DFT results

Within EAM (force field), Pt2TiW in Cmmm is found to have a G_Hill of 28.98 GPa, a polycrystalline Young's modulus (Hill) of 81.96 GPa, a Voigt-Reuss-Hill Poisson ratio ν_VRH of 0.414, a longitudinal wave speed cL in a polycrystal of 3.537 km/s, a polycrystalline transverse sound velocity of 1.355 km/s and a Debye temperature from elastic constants of 180.3 K. In8Sb2AsP3 in Pm was studied in PET-MAD-S 1.6 (machine-learned potential), where its G_Hill equals 15.71 GPa, its polycrystalline Young's modulus (Hill) equals 43.00 GPa, its Voigt-Reuss-Hill Poisson ratio ν_VRH equals 0.368, its longitudinal wave speed cL in a polycrystal equals 3.415 km/s, its polycrystalline transverse sound velocity equals 1.560 km/s and its Debye temperature from elastic constants equals 180.4 K.